formula  space group  method  remark  E<sub>mix</sub> (ref. Nb<sub>3</sub>W<sub>3</sub>C<sub>5</sub> and Ta<sub>3</sub>W<sub>3</sub>C<sub>5</sub>, both Cm) [meV per atom]
TaNb<sub>2</sub>W<sub>3</sub>C<sub>5</sub>  Cm, monoclinic  LAK  doubtful: it includes the strain energy of another functional's geometry  -4.863